DFT results

Calculations on AlB2-type LuB2 (P6/mmm) with PBE+rVV10L yield a min. optical phonon freq. at Γ (imag. as negative) of 355.2 1/cm.

With r2SCAN, we obtain for PbTi2SiO8 (P3m1) (at 1 GPa) (remark: doubtful) a hole conductivity effective mass (directional harmonic mean) of 2.678 m0.